r2SCAN+rVV10 predicts that a free-standing wurtzite (P6_3mc) AlN(0001) slab with 7 cation layers (2×2 cell, 3 OH⁻ on the positive face and 3 H⁺ on the negative face, 1 Ga substituting Al per 33 Å² cell, dopants in the outermost cation layer of the negative face) (remark: this method missed its lab check) has a Ga segregation energy relative to the film centre, negative when favourable of -0.051 eV per Ga.